{"formula": "F-43m GaN(110) on Im-3 IrSb3(110)", "xc": "r2SCAN+rVV10", "d_min (film–substrate) [Å]": 2.19}
{"formula": "InP/In0.6875Al0.3125As0.5625P0.4375 on InP(001)", "xc": "HSE06 with spin–orbit coupling", "conduction band offset ΔEc (positive if lower in InP) [eV]": 0.156, "valence band offset ΔEv (positive if lower in In0.6875Al0.3125As0.5625P0.4375) [eV]": -0.144, "theoretical bandgap of InP [eV]": 1.384, "theoretical bandgap of In0.6875Al0.3125As0.5625P0.4375 [eV]": 1.395}
{"formula": "ScPd3 (111) [Pm-3m] on top of Cs2O (0001) [R-3m]", "xc": "r2SCAN+rVV10 with HSE06 band edges", "remark": "this method failed a lab check: a barrier's change between two metals on one substrate", "Ec − EF at the interface [eV]": 1.66, "EF − Ev at the interface [eV]": 0.60}
{"formula": "PtSn4/AlGaSb2 (110) interface", "xc": "r2SCAN meta-GGA", "interfacial energy γ [J/m²]": 0.45}
{"formula": "Hg0.6875Mg0.3125Se0.625Te0.375/CdTe0.3125Se0.6875 heterostructure, pseudomorphic on Zn0.5625Mg0.4375Te(001)", "xc": "HSE06 with spin–orbit coupling", "conduction band offset ΔEc (positive if lower in Hg0.6875Mg0.3125Se0.625Te0.375) [eV]": 0.445, "valence band offset ΔEv (positive if lower in CdTe0.3125Se0.6875) [eV]": 0.175, "theoretical bandgap of Hg0.6875Mg0.3125Se0.625Te0.375 [eV]": 0.524, "theoretical bandgap of CdTe0.3125Se0.6875 [eV]": 1.143}
{"formula": "Ga2O3 (0001) [R-3c] covered by Dy (0001) [P63/mmc]", "xc": "r2SCAN+rVV10", "d_min (film–substrate) [Å]": 2.30, "interface dipole [eV]": -0.06}
{"formula": "CsGeI3 (11-20) [R3m] covered by MoTe2 (0001) [P63/mmc]", "xc": "r2SCAN+rVV10", "interface separation energy [J/m²]": 0.15, "d_min (film–substrate) [Å]": 3.75, "interface dipole [eV]": 0.07}
{"formula": "IrO2 (100) [P42/mnm] covered by ZrO2 (100) [P42/nmc] (distorted by relaxation)", "xc": "r2SCAN+rVV10", "remark": "an idealized interface; this method failed its lab check", "inverse interface capacitance (electronic response only) [m²/F]": 2.3, "clamped-ion EOT penalty [Å]": 0.8}